First-principles data

With PBEsol, we obtain for ThTaN3 (space group R-3c) (compare: elements) a band gap in PBEsol of 0.57 eV.
Calculations on CsLa2CuSe6 (space group C2/c) (compare: mixture) with PBEsol yield a band gap in PBEsol of 0.32 eV.